First-principles data

We ran r2SCAN+rVV10//rev-vdW-DF2 on SiH3N(CH3)2 on Si-terminated PtSi(011) (cell axes b < a < c) pre-covered with 6.3 Cl/nm² (surface cell area 1.58 nm²) (remark: the same calculation in rev-vdW-DF2 missed its lab check on clean surfaces) and found that its adsorption energy E_ads (negative = bound) is -0.37 eV.
When SiH3N(CH3)2 coadsorbed with a pre-existing acetylacetonate adlayer (2.6 acac per nm²) on a Co/Si-terminated CoSi(100) slab (1.56 nm² cell, acac: acetylacetonate) is calculated with rev-vdW-DF2 (remark: this method missed its lab check on clean surfaces; it may split as it lands), the adsorption energy E_ads (negative = bound) is -0.39 eV.
When AlH3(N(CH3)3) adsorbed on Rh(111) precovered with 2.5 Me-amd per nm² (1.57 nm² cell, Me-amd: N,N'-dimethylacetamidinate) is calculated with r2SCAN+rVV10//rev-vdW-DF2 (remark: the same calculation in rev-vdW-DF2 missed its lab check on clean surfaces; it may split as it lands; the slab's lower magnetic state isn't used), the adsorption energy E_ads (negative = bound) is -3.80 eV.
When H2O on Si-terminated tetragonal WSi2(112) with 14.5 preadsorbed O atoms per nm² (surface cell area 1.24 nm²) is calculated with RPBE//rev-vdW-DF2 (remark: the same calculation in rev-vdW-DF2 missed its lab check on clean surfaces; the surface itself rearranges; the layer rearranges into a higher form than its reference, and a lower one may exist; the layer has a lower arrangement that the search missed; may include a further rebuilding of the surface), the adsorption energy E_ads (negative = bound) is -0.57 eV and the adsorption energy difference from the bare surface (positive if weaker) is -0.44 eV.
When Cu(Me-amd) adsorbed on Al-terminated θ-CuAl2(001) precovered with 2.2 Me-amd per nm² (1.83 nm² cell, Me-amd: N,N'-dimethylacetamidinate) is calculated with r2SCAN+rVV10//rev-vdW-DF2 (remark: the same calculation in rev-vdW-DF2 missed its lab check on clean surfaces; the surface itself rearranges; it may split as it lands; the layer has a lower arrangement that the search missed), the adsorption energy E_ads (negative = bound) is -4.83 eV.
We ran RPBE//rev-vdW-DF2 on CH3CH2I adsorbed on Ru(0001) precovered with 5.9 Cl per nm² (1.02 nm² cell) (remark: the same calculation in rev-vdW-DF2 missed its lab check on clean surfaces) and found that its adsorption energy E_ads (negative = bound) is -0.15 eV and its adsorption energy difference from the bare surface (positive if weaker) is 0.29 eV.
We ran rev-vdW-DF2//r2SCAN+rVV10 on GaEt3 adsorbed on fluorinated anatase TiO2(101), with 5.2 terminal F and 5.2 bridging F per nm² (undissociated, 0.86 molecules/nm²) (remark: not checked against measurements; partly dissociated, with a bond stretched by over 18%; the gap nearly closes, so it's sensitive to the cell and method) and found that its adsorption energy (negative if bound) is -0.90 eV.
When cyclo[CH2CH2CH2CH2CH2CH2] adsorbed on Al/Ru-terminated RuAl(110) is calculated with r2SCAN+rVV10//rev-vdW-DF2 (remark: the same calculation in rev-vdW-DF2 missed its lab check; the slab's lower magnetic state isn't used), the adsorption energy E_ads (negative = bound) is -0.84 eV and the formation energy w.r.t. CH4(g) + H2(g) is 3.50 eV.